## B1 Ga3 N2 P2 (P-4m2)
MACE-MPA-0 (machine-learned potential) results
shear modulus (VRH average): 51.74 GPa
Hill-averaged Young's modulus: 130.9 GPa
second-order elastic constant C<sub>11</sub>: 159.9 GPa
second-order elastic constant C<sub>12</sub>: 35.54 GPa
second-order elastic constant C<sub>13</sub>: 72.63 GPa
second-order elastic constant C<sub>33</sub>: 160.9 GPa

## Ga3AlN3P (P3m1)
PET-OMat-S (machine-learned potential) results
shear modulus (VRH average): 72.89 GPa
Hill-averaged Young's modulus: 183.7 GPa
second-order elastic constant C<sub>11</sub>: 217.6 GPa
second-order elastic constant C<sub>12</sub>: 77.76 GPa
second-order elastic constant C<sub>13</sub>: 68.36 GPa
second-order elastic constant C<sub>33</sub>: 290.1 GPa

## Al1 Au1 Te2 (R-3m)
PBEsol results
shear modulus (VRH average): 11.70 GPa
Hill-averaged Young's modulus: 32.54 GPa
second-order elastic constant C<sub>11</sub>: 60.84 GPa
second-order elastic constant C<sub>12</sub>: 24.23 GPa
second-order elastic constant C<sub>13</sub>: 32.39 GPa

## Br2 Cs5 F2 H1 (C2/m)
PBEsol results
shear modulus (VRH average): 6.51 GPa
Hill-averaged Young's modulus: 16.80 GPa
maximum phonon frequency at Γ (simulation cell): 579.2 1/cm
Poisson's ratio (Hill): 0.290
longitudinal sound velocity v<sub>l</sub> (polycrystalline): 2.304 km/s
speed of sound (shear waves, polycrystal): 1.252 km/s

## CsBaCl3 (P4/mbm)
PET-OMat-S+D3(BJ) (machine-learned potential) results
shear modulus (VRH average): 6.98 GPa
Hill-averaged Young's modulus: 18.52 GPa
second-order elastic constant C<sub>11</sub>: 21.71 GPa
second-order elastic constant C<sub>12</sub>: 16.13 GPa
second-order elastic constant C<sub>13</sub>: 9.56 GPa
second-order elastic constant C<sub>33</sub>: 52.32 GPa

## Cd5 S1 Se1 Te3 (P1)
Stillinger-Weber (force field) results
shear modulus (VRH average): 24.51 GPa
Hill-averaged Young's modulus: 62.73 GPa
maximum phonon frequency at Γ (simulation cell): 337.9 1/cm
alloy formation enthalpy from the I-4 parent compounds Cd<sub>5</sub>STe<sub>4</sub> and Cd<sub>5</sub>SSe<sub>4</sub>: 5.992 meV/atom
Poisson's ratio (Hill): 0.280
longitudinal sound velocity v<sub>l</sub> (polycrystalline): 3.744 km/s

## NaAuSnSe2 (P2/c)
MACE-MPA-0 (machine-learned potential) results
shear modulus (VRH average): 7.48 GPa
Hill-averaged Young's modulus: 19.51 GPa
Poisson's ratio (Hill): 0.305
longitudinal sound velocity v<sub>l</sub> (polycrystalline): 2.138 km/s
speed of sound (shear waves, polycrystal): 1.132 km/s
Debye temperature (elastic): 123.7 K

## GeSi5 (Imm2)
r²SCAN results
shear modulus (VRH average): 67.53 GPa
Hill-averaged Young's modulus: 163.2 GPa
Poisson's ratio (Hill): 0.208
estimated Vickers hardness (empirical correlation): 10.20 GPa
longitudinal sound velocity v<sub>l</sub> (polycrystalline): 7.984 km/s

## Ca1 Cs2 I6 Sr1 (Fm-3m)
PET-MAD-S 1.6 (machine-learned potential) results
shear modulus (VRH average): 7.34 GPa
Hill-averaged Young's modulus: 18.87 GPa
second-order elastic constant C<sub>11</sub>: 34.47 GPa
second-order elastic constant C<sub>12</sub>: 4.66 GPa
second-order elastic constant C<sub>44</sub>: 4.38 GPa
Poisson's ratio (Hill): 0.285

## Ge1 Ir1 Zr1 (P-62m)
MACE-MPA-0 (machine-learned potential) results
shear modulus (VRH average): 86.18 GPa
Hill-averaged Young's modulus: 225.9 GPa
second-order elastic constant C<sub>11</sub>: 320.8 GPa
second-order elastic constant C<sub>12</sub>: 160.4 GPa
second-order elastic constant C<sub>13</sub>: 148.6 GPa
second-order elastic constant C<sub>33</sub>: 248.8 GPa

## Hf2ZrSnSe8 (P3m1)
rVV10 results
shear modulus (VRH average): 20.99 GPa
Hill-averaged Young's modulus: 52.54 GPa
second-order elastic constant C<sub>11</sub>: 106.8 GPa
second-order elastic constant C<sub>12</sub>: 24.78 GPa
second-order elastic constant C<sub>13</sub>: 12.50 GPa

## ZrPdPt7 (Fmm2)
PET-OMat-S (machine-learned potential) results
shear modulus (VRH average): 74.11 GPa
Hill-averaged Young's modulus: 199.8 GPa
maximum phonon frequency at Γ (simulation cell): 195.2 1/cm
alloy formation enthalpy from the I4/mmm parent compounds ZrPt<sub>8</sub> and ZrPd<sub>8</sub>: -7.665 meV/atom
Poisson's ratio (Hill): 0.348
longitudinal sound velocity v<sub>l</sub> (polycrystalline): 4.195 km/s

## Ag1 Cl6 Cs2 Rh1 (P-3m1)
optB88-vdW results
shear modulus (VRH average): 6.29 GPa
Hill-averaged Young's modulus: 16.61 GPa
second-order elastic constant C<sub>11</sub>: 34.90 GPa
second-order elastic constant C<sub>12</sub>: 11.37 GPa
second-order elastic constant C<sub>13</sub>: 4.74 GPa

## W5Ti3 (P-4m2)
PBEsol results
shear modulus (VRH average): 85.03 GPa
Hill-averaged Young's modulus: 227.6 GPa
second-order elastic constant C<sub>11</sub>: 418.9 GPa
second-order elastic constant C<sub>12</sub>: 160.1 GPa
second-order elastic constant C<sub>13</sub>: 143.1 GPa
second-order elastic constant C<sub>33</sub>: 385.9 GPa

## SrPbAlNbO6 (F-43m)
MACE-MPA-0 (machine-learned potential) results
shear modulus (VRH average): 87.62 GPa
Hill-averaged Young's modulus: 222.6 GPa
maximum phonon frequency at Γ (simulation cell): 766.0 1/cm
Poisson's ratio (Hill): 0.270
longitudinal sound velocity v<sub>l</sub> (polycrystalline): 6.388 km/s
speed of sound (shear waves, polycrystal): 3.584 km/s

## ordered Sc<sub>0.875</sub>Ga<sub>0.125</sub>N (P4/mmm)
PBEsol results
shear modulus (VRH average): 157.9 GPa
Hill-averaged Young's modulus: 379.5 GPa
second-order elastic constant C<sub>11</sub>: 428.8 GPa
second-order elastic constant C<sub>12</sub>: 86.01 GPa
second-order elastic constant C<sub>13</sub>: 118.1 GPa
second-order elastic constant C<sub>33</sub>: 405.7 GPa

## Al2 O8 P1 Sb1 (Cmmm)
MACE-MPA-0 (machine-learned potential) results
shear modulus (VRH average): 138.9 GPa
Hill-averaged Young's modulus: 342.4 GPa
Poisson's ratio (Hill): 0.233
longitudinal sound velocity v<sub>l</sub> (polycrystalline): 8.979 km/s
speed of sound (shear waves, polycrystal): 5.300 km/s
Debye temperature (elastic): 829.4 K

## Ni3 Pd1 Zn8 (Pm-3m)
MACE-MPA-0 (machine-learned potential) results
shear modulus (VRH average): 12.63 GPa
Hill-averaged Young's modulus: 36.05 GPa
second-order elastic constant C<sub>11</sub>: 98.29 GPa
second-order elastic constant C<sub>12</sub>: 74.74 GPa
second-order elastic constant C<sub>44</sub>: 13.24 GPa
Poisson's ratio (Hill): 0.427

## KLiCdO2 (P3m1)
MACE-MPA-0 (machine-learned potential) results
shear modulus (VRH average): 26.48 GPa
Hill-averaged Young's modulus: 67.76 GPa
second-order elastic constant C<sub>11</sub>: 81.42 GPa
second-order elastic constant C<sub>12</sub>: 27.78 GPa
second-order elastic constant C<sub>13</sub>: 35.88 GPa
second-order elastic constant C<sub>33</sub>: 104.4 GPa

## CdZn3Ge2O8 (R-3m)
PET-OMAD-S (machine-learned potential) results
shear modulus (VRH average): 54.84 GPa
Hill-averaged Young's modulus: 148.6 GPa
second-order elastic constant C<sub>11</sub>: 254.9 GPa
second-order elastic constant C<sub>12</sub>: 132.6 GPa
second-order elastic constant C<sub>13</sub>: 129.5 GPa
second-order elastic constant C<sub>33</sub>: 243.2 GPa

## Ag1 Au1 Pt8 (P2/m)
EAM (force field) results
shear modulus (VRH average): 50.44 GPa
Hill-averaged Young's modulus: 140.8 GPa
maximum phonon frequency at Γ (simulation cell): 192.4 1/cm
alloy formation enthalpy from the R-3m parent compounds Pt<sub>4</sub>Ag and Pt<sub>4</sub>Au: -4.058 meV/atom
Poisson's ratio (Hill): 0.395
longitudinal sound velocity v<sub>l</sub> (polycrystalline): 3.799 km/s

## Hg3 I3 Sb1 (Pm)
PET-OMAD-S (machine-learned potential) results
shear modulus (VRH average): 6.01 GPa
Hill-averaged Young's modulus: 15.79 GPa
Poisson's ratio (Hill): 0.313
longitudinal sound velocity v<sub>l</sub> (polycrystalline): 1.830 km/s
speed of sound (shear waves, polycrystal): 0.954 km/s
Debye temperature (elastic): 93.19 K

## Ga2 Ge1 Se1 (I-42d)
PET-MAD-S 1.6 (machine-learned potential) results
shear modulus (VRH average): 30.62 GPa
Hill-averaged Young's modulus: 78.64 GPa
second-order elastic constant C<sub>11</sub>: 86.80 GPa
second-order elastic constant C<sub>12</sub>: 48.96 GPa
second-order elastic constant C<sub>13</sub>: 45.22 GPa
second-order elastic constant C<sub>33</sub>: 94.10 GPa

## BeAg2SnS4 (I-42m)
PET-OMAD-S (machine-learned potential) results
shear modulus (VRH average): 22.35 GPa
Hill-averaged Young's modulus: 60.33 GPa
second-order elastic constant C<sub>11</sub>: 79.38 GPa
second-order elastic constant C<sub>12</sub>: 58.47 GPa
second-order elastic constant C<sub>13</sub>: 57.42 GPa
second-order elastic constant C<sub>33</sub>: 98.86 GPa

## Ta1 Ti1 W6 (P4/mmm)
MACE-MPA-0 (machine-learned potential) results
shear modulus (VRH average): 119.3 GPa
Hill-averaged Young's modulus: 317.7 GPa
second-order elastic constant C<sub>11</sub>: 466.1 GPa
second-order elastic constant C<sub>12</sub>: 260.6 GPa
second-order elastic constant C<sub>13</sub>: 215.3 GPa
second-order elastic constant C<sub>33</sub>: 513.4 GPa

## Nb3VP4 (P3m1)
PET-OMat-S (machine-learned potential) results
remark: doubtful: it relaxed to a cell whose proportions differ from the given one's by over 8%
shear modulus (VRH average): 64.89 GPa
Hill-averaged Young's modulus: 170.9 GPa
second-order elastic constant C<sub>11</sub>: 204.3 GPa
second-order elastic constant C<sub>12</sub>: 104.7 GPa
second-order elastic constant C<sub>13</sub>: 146.8 GPa
second-order elastic constant C<sub>33</sub>: 217.6 GPa

## Ag2HgGeSSe3 (Cm)
PET-OMAD-S (machine-learned potential) results
shear modulus (VRH average): 14.34 GPa
Hill-averaged Young's modulus: 39.46 GPa
Poisson's ratio (Hill): 0.376
longitudinal sound velocity v<sub>l</sub> (polycrystalline): 3.377 km/s
speed of sound (shear waves, polycrystal): 1.507 km/s
Debye temperature (elastic): 173.3 K

## ordered AgTe<sub>0.25</sub>S<sub>1.75</sub> (P1)
PBEsol results
shear modulus (VRH average): 11.97 GPa
Hill-averaged Young's modulus: 31.88 GPa
maximum phonon frequency at Γ (simulation cell): 427.6 1/cm
Poisson's ratio (Hill): 0.332
longitudinal sound velocity v<sub>l</sub> (polycrystalline): 3.064 km/s
speed of sound (shear waves, polycrystal): 1.537 km/s

## Fe1 Rh10 Ru1 (C2/m)
PET-OMat-S (machine-learned potential) results
remark: not the ground state
shear modulus (VRH average): 144.2 GPa
Hill-averaged Young's modulus: 351.3 GPa
maximum phonon frequency at Γ (simulation cell): 240.9 1/cm
alloy formation enthalpy from the Cmmm parent compounds RuRh<sub>5</sub> and FeRh<sub>5</sub>: 0.928 meV/atom
Poisson's ratio (Hill): 0.218
longitudinal sound velocity v<sub>l</sub> (polycrystalline): 5.797 km/s

## Ga4S4TeSe (Imm2)
PET-OMAD-S (machine-learned potential) results
shear modulus (VRH average): 21.11 GPa
Hill-averaged Young's modulus: 50.25 GPa
Poisson's ratio (Hill): 0.190
longitudinal sound velocity v<sub>l</sub> (polycrystalline): 3.666 km/s
speed of sound (shear waves, polycrystal): 2.267 km/s
Debye temperature (elastic): 255.2 K

## Hf1 N2 Pt2 Zr3 (P3m1)
MACE-MPA-0 (machine-learned potential) results
shear modulus (VRH average): 53.10 GPa
Hill-averaged Young's modulus: 143.3 GPa
second-order elastic constant C<sub>11</sub>: 219.3 GPa
second-order elastic constant C<sub>12</sub>: 112.8 GPa
second-order elastic constant C<sub>13</sub>: 134.7 GPa
second-order elastic constant C<sub>33</sub>: 223.1 GPa

## Na3As-type Na<sub>3</sub>P
PBEsol results
shear modulus (VRH average): 15.33 GPa
Hill-averaged Young's modulus: 38.43 GPa
second-order elastic constant C<sub>11</sub>: 51.27 GPa
second-order elastic constant C<sub>12</sub>: 20.96 GPa
second-order elastic constant C<sub>13</sub>: 6.85 GPa